Simulation summary

Compound; Space group; Theory; min. optical phonon freq. at Γ (imag. as negative) [cm-1]; Mean electronic dielectric constant ε∞; n∞ (orientational average)
monoclinic CsGaSe2; C2; r²SCAN; 21.14; 3.608; 1.899